Calculated properties

Calculations on La$_2$BiAs (P4/mmm, no. 123) (at 0.5 GPa) with HSE06 yield a density of states within about 0.2 eV of the Fermi energy of 0.054 states/eV per atom. With r²SCAN+D3(BJ), we obtain for C$_{34}$H$_{20}$F$_4$O$_2$ (P$\bar{1}$, no. 2) a calculated direct band gap of 1.182 eV. Calculations on Pb$_2$Mg$_2$SSe$_3$ (P4mm, no. 99) (-1.5% biaxial strain in the (110) plane) with LDA yield a calculated direct band gap of 0.775 eV. Calculations on wolframite InNbO$_4$ (-1% biaxial strain in the (001) plane) with MGGAC (remark: doubtful) yield an electron effective mass of 1.29 m_0. Calculations on MgCd$_3$Zn$_2$S$_6$ (P3m1, no. 156) (-3% biaxial strain in the (11-20) plane) with r2SCAN yield a hole effective mass m$_h$* harmonically averaged over directions of 0.598 m_0, a strain energy per atom of 12.28 meV/atom and a ⟨σ$_∥$⟩ (tension positive) of -2.597 GPa. With vdW-DF3-opt1, we obtain for C$_{18}$H$_{10}$F$_2$N$_2$O$_4$ (P$\bar{1}$, no. 2) (at 3 GPa) a density of states within about 0.4 eV of the Fermi energy of 0.076 states/eV per atom. Calculations on Lu$_2$ScInN (P4/mmm, no. 123) with BEEF-vdW yield a density of states within about 0.2 eV of the Fermi energy of 0.452 states/eV per atom, a shear modulus (VRH average) of 73.21 GPa, a Hill Young's modulus E$_H$ of 175.1 GPa, an elastic stiffness coefficient c$_{11}$ of 197.3 GPa, an elastic stiffness coefficient c$_{12}$ of 39.77 GPa and an elastic stiffness coefficient c$_{13}$ of 50.28 GPa. Calculations on Ti$_2$MoCu (Fm$\bar{3}$m, no. 225) with PET-OMat-S (machine-learned potential) yield a formation energy of -0.1 eV/atom.